DFT results

- Sr3Pt7Si2 (space group R-3m): r2SCAN meta-GGA reflectivity for light of wavelength 450 nm 50 %, reflectivity for light of wavelength 550 nm 54 %, reflectivity for light of wavelength 633 nm 61 %, reflectivity for light of wavelength 650 nm 64 %
- Li3PmHo2S6 (space group C2/m): r2SCAN meta-GGA average net Bader charge per Li atom 0.91 e, average net Bader charge per Pm atom 1.94 e, average net Bader charge per Ho atom 1.95 e, average net Bader charge per S atom -1.43 e
- CsKZrSe3 (space group C2/c): r2SCAN+rVV10 Bader volume averaged over Cs sites 41.2 Å³, Bader volume averaged over K sites 22.3 Å³, Bader volume averaged over Zr sites 15.1 Å³, Bader volume averaged over Se sites 42.7 Å³
- LiBaAuSe2 (space group Cmme): r2SCAN+rVV10 Bader volume averaged over Li sites 3.9 Å³, Bader volume averaged over Ba sites 27.1 Å³, Bader volume averaged over Au sites 26.4 Å³, Bader volume averaged over Se sites 33.3 Å³
- K3Na2AlF9 (space group P-3m1): r2SCAN meta-GGA volume per atom 13.9 Å³/atom
- Sr2Mg2Al15 (space group R-3m): r2SCAN meta-GGA formation energy per atom -0.11 eV/atom
- CoPd6Au (space group P4/mmm): r2SCAN meta-GGA reflectivity for light of wavelength 450 nm 63 %, reflectivity for light of wavelength 550 nm 67 %, reflectivity for light of wavelength 633 nm 70 %, reflectivity for light of wavelength 650 nm 70 %
- Ti7Bi2 (space group P-62m): r2SCAN meta-GGA real dielectric function ε_1(633 nm) 2.4, Im(ε) at 633 nm 25
- MgCuAgZn (space group F-43m): r2SCAN meta-GGA D(E_F) 0.26 per eV per atom
- Fe3CoAs8 (space group P2/m): r2SCAN meta-GGA Co magnetic moment 0.64 μB
- Ba3Pd3Ge (space group Cmcm): r2SCAN meta-GGA width of the hyperbolic region 0.00 eV, average interband ε₂ between 800 and 2500 nm 32
- Cs6Co3Br14 (space group P1): r2SCAN+U+rVV10 Bader volume averaged over Cs sites 38.8 Å³, Bader volume averaged over Co sites 12.8 Å³, Bader volume averaged over Br sites 40.3 Å³